Calculated properties

According to r²SCAN+rVV10, restructured pre-fluorinated rutile TiO2(110) carrying terminal and bridge-bonded F, following adsorption of 7.0 HF molecules per nm² (1.15 nm² cell) (remark: a rebuilt layer, which a real surface needn't reach; from a provisional projection; sensitive to the slab's thickness) has an average ICOHP of the F-Ti bonds for added F coordinated to 1 Ti of -5.95 eV and a mean ICOBI per F–Ti bond, added F with 1 Ti neighbours of 0.89.

At the r²SCAN+rVV10 level, F-adsorbed TiN(100) (θ = 11.2 F/nm², initially adsorbate-free surface) (0.71 nm² cell) (remark: from a provisional projection; the slab may be too thin) shows an average ICOHP of the F-Ti bonds for added F coordinated to 1 Ti of -6.90 eV and a mean ICOBI per F–Ti bond, added F with 1 Ti neighbours of 1.03.